InSb (F-43m), As on Sb's site at the intrinsic stacking fault on (111), charge 0 by r²SCAN (VASP) (remark: not checked against measurements; no larger than its uncertainty) => change in the fault energy per 1% of sites (of the Sb sites, estimated for a dilute random solution) 0.1 mJ/m²